First-principles data

* Si3CSn2 in P3m1, In_Si (next to 1 Si and 3 Sn), 1 in 12: DFT-r2SCAN density of states within about 0.4 eV of the Fermi level 0.189 states/eV per atom
* ruthenium bromide RuBr3 in P63/mcm, neutral Ru_i, under +1.2% of biaxial strain in the (0001) plane, 24-atom cell: PW91 (remark: doubtful) density of states within about 0.4 eV of the Fermi level 0.421 states/eV per atom
* hafnium nickel silicide HfNi2Si2 in I4/mmm, Co_Ni, 1 in 10: PW91 density of states within about 0.4 eV of the Fermi level 0.559 states/eV per atom
* SrGa2 intermetallic in P6/mmm: rev-vdW-DF2 density of states within about 0.4 eV of the Fermi level 0.428 states/eV per atom
* Ir: rSCAN density of states within about 0.4 eV of the Fermi level 0.860 states/eV per atom
* MnFeNi in P3m1: DFT-PBEsol density of states within about 0.4 eV of the Fermi level 1.399 states/eV per atom
* hafnium zirconium titanium nitride Hf2ZrTi2N5 in Imm2: DFT-r2SCAN density of states within about 0.4 eV of the Fermi level 0.391 states/eV per atom
* ordered Cs0.25K0.75 in P4/mmm: PBE+D3(BJ) density of states within about 0.4 eV of the Fermi level 0.882 states/eV per atom
* NbW2SnS8 in P-6m2, neutral S vacancy (site 4 of 4), 36-atom cell: LAK (remark: doubtful: the cells may differ in a second way, such as a distortion that only some of them made, so their differences needn't come from the stated change) density of states within about 0.4 eV of the Fermi level 0.221 states/eV per atom
* cobalt nickel silicide CoNi3Si8 in Cmmm, Ge_Si (next to 2 Co, 2 Ni and 6 Si), 1 in 16: DFT (LDA) density of states within about 0.4 eV of the Fermi level 0.209 states/eV per atom
* FeB-type TiSi in Pnma, neutral H_i, 32-atom cell: PW91 density of states within about 0.4 eV of the Fermi level 0.418 states/eV per atom
* sodium bismuth hydride NaBiH6 in R-3, neutral Bi_Na, under -1.5% of biaxial strain in the (0001) plane, 32-atom cell: revPBE+D3(BJ) (remark: doubtful: it relaxed to a cell whose proportions differ from the given one's by over 8%) density of states within about 0.4 eV of the Fermi level 0.084 states/eV per atom
* CoNi3 intermetallic in Cmmm, neutral Ni_Co, 32-atom cell: DFT-PBEsol density of states within about 0.4 eV of the Fermi level 1.347 states/eV per atom, spin polarisation near the Fermi level -69.48 %, net spin moment of the cell 27.64 μB, largest spin moment on one atom 1.692 μB
* Si2CGe in R3m, B substituting for C (site 2 of 2), 1 in 8: GFN1-xTB (tight binding) density of states within about 0.4 eV of the Fermi level 0.107 states/eV per atom
* eta-Fe5Si3, Mn_Fe (8-fold site), 1 in 20: DFT-r2SCAN density of states within about 0.4 eV of the Fermi level 0.642 states/eV per atom, spin polarisation near the Fermi level -56.22 %, net spin moment of the cell 36.46 μB, largest spin moment on one atom 2.282 μB
* Ni2CuAu5 intermetallic in P2/m: DFT-PBEsol (remark: doubtful: the average over energy may be far from the value at the Fermi level itself, and can even change the other way) density of states within about 0.4 eV of the Fermi level 0.672 states/eV per atom
* TaNbCN in Pmm2, O substituting for C (next to 2 Nb and 4 Ta), 1 in 8: DFT-r2SCAN density of states within about 0.4 eV of the Fermi level 0.424 states/eV per atom
* barium platinum phosphide BaPtP in P213: SCAN density of states within about 0.4 eV of the Fermi level 0.387 states/eV per atom
* hafnium zirconium titanium nitride HfZrTiN3 in P3m1, neutral V_N (next to 3 Hf and 3 Ti), 24-atom cell: DFT (LDA) density of states within about 0.4 eV of the Fermi level 0.385 states/eV per atom
* barium platinum silicide BaPtSi3 in I4mm, neutral C_i, 25-atom cell: DFT-PBEsol density of states within about 0.4 eV of the Fermi level 0.328 states/eV per atom
* W3Al2MoN6 in Cm: optB88-vdW density of states within about 0.4 eV of the Fermi level 0.266 states/eV per atom
* Ta in Im-3m: DFT-r2SCAN density of states within about 0.4 eV of the Fermi level 1.234 states/eV per atom
* Zr3CN2 in P-3m1: DFT-PBEsol density of states within about 0.4 eV of the Fermi level 0.297 states/eV per atom
* CdTiH3F3 in Pmmm, O substituting for F (1-fold site), 16.7% O: DFT-PBEsol (remark: doubtful) density of states within about 0.4 eV of the Fermi level 0.076 states/eV per atom